Computed values

When Y₅P₄S [I4/m] is calculated with r²SCAN+rVV10, the bulk modulus is 95 GPa.
When a (101) slab of eta6-Sn₄Cu₅ is calculated with DFT (r2SCAN), the work function is 4.44 eV.
When Sn₈Zn₄Cd₃WSb₁₆ [I4̄] is calculated with r²SCAN+rVV10, the formation energy is 0.05 eV per atom.
We ran hybrid DFT (HSE06) on AuGeSiP3 [Cm] and found that its density is 5.46 g/cm³ and its energy above competing phases is 62 meV/atom.
When RuLu [Pm3̄m] is calculated with DFT (r2SCAN), the density is 12.61 g/cm³, the energy above competing phases is -3 meV/atom, the cohesive energy is 5.76 eV/atom and the states at Fermi level is 0.79 per eV per atom.
When Ba2OTe [P4/nmm] is calculated with the study of doping limits (r²SCAN, against HSE06's band edges), the n-type doping limit below the conduction-band bottom is -0.91 eV and the p-type doping limit above the valence-band top is 0.30 eV.
We ran r²SCAN+rVV10 on Nd5ErS8 [I-4] (remark: 71% if the elements aren't told apart) and found that its share of the equilibrium shape on its main form of face is 25 %.
We ran r²SCAN, quasi-harmonic to first order on Mg₄Bi₂O₉ [P3̄c1] and found that its mean linear thermal expansion at 300 K by r2SCAN is 8.5 10⁻⁶/K, its mean linear thermal expansion from 300 to 1000 K by r2SCAN is 10.4 10⁻⁶/K, its mean Grüneisen parameter at 300 K by r2SCAN is 1.25 and its thermal pressure coefficient at 300 K by r2SCAN is 3.45 MPa/K.
We ran r²SCAN+rVV10 on Te₃SeO₈ [P1̄] and found that its density is 5.60 g/cm³, its energy above competing phases is -6 meV/atom and its cohesive energy is 3.79 eV/atom.
We ran r²SCAN+rVV10 on a (001) slab of MoSmO₄Cl [C2/m] (remark: 4f levels left out) and found that its semilocal electron affinity is 5.19 eV and its semilocal ionisation energy is 8.24 eV.
When an interstitial magnesium atom (Mgᵢ) in triclinic CaSi₂O₅ is calculated with r²SCAN, against HSE06's band edges, the defect's donor level, below the conduction-band bottom is 2.03 eV and the defect's deepest level, from the nearer band edge is 2.03 eV.
We ran r²SCAN+rVV10 on Pd₃MgP₁₆F₄₈ [F4̄3m] and found that its formation energy is -2.38 eV per atom.
We ran r²SCAN+rVV10 on PtSbS [P2₁3] and found that its density is 9.64 g/cm³, its energy above competing phases is 21 meV/atom, its cohesive energy is 4.46 eV/atom and its states at Fermi level is 0.41 per eV per atom.
We ran r²SCAN+rVV10 on Cd2Zn2TeSe3 [C2] and found that its binding energy of a hydrogen-like donor is 14.8 meV, its orbital radius of a hydrogen-like donor is 48.2 Å and its static permittivity that screens a point charge is 10.1.
We ran DFT (r2SCAN) on Zn₂NiTi [F4̄3m] and found that its density is 7.51 g/cm³, its energy above competing phases is 22 meV/atom, its cohesive energy is 3.38 eV/atom and its states at Fermi level is 0.42 per eV per atom.
When Th₄Ge₃N₂ [C2/m] is calculated with DFT (r2SCAN), the shear modulus is 44 GPa and the Young's modulus is 109 GPa.
We ran r²SCAN+rVV10 on O'-form phosphorus pentoxide and found that its exfoliation energy is 44.9 meV/Å².
When YAl2Si2 [P-3m1] is calculated with DFT (r2SCAN), the density is 3.31 g/cm³, the energy above competing phases is -13 meV/atom, the cohesive energy is 4.55 eV/atom and the states at Fermi level is 0.31 per eV per atom.
When a neutral vacancy on the cadmium sublattice (V_Cd) in ordered Hg₀.₂Cd₀.₈Te [R3m] is calculated with r²SCAN+rVV10, the change of the net moment by a vacancy is 0.00 μB.
When a (100) slab of Al₂MgGeN₄ [Pmn2₁] is calculated with r²SCAN+rVV10, the surface energy is 2.39 J/m².
We ran DFT (r2SCAN) on Mn3Ni [P63/mmc] and found that its volume is 13.0 Å³ per atom.
When the (113) surface of Pd5PtSi [P4/mmm] is calculated with DFT (r2SCAN), the work function is 5.01 eV.
We ran DFT (r2SCAN) on Mg3In2S6 [P-3m1] and found that its shear modulus is 18 GPa and its Young's modulus is 46 GPa.
When Sn₃Ca₂O₈ [C2/m] is calculated with DFT (r2SCAN), the density is 5.20 g/cm³, the energy above competing phases is 17 meV/atom and the cohesive energy is 5.16 eV/atom.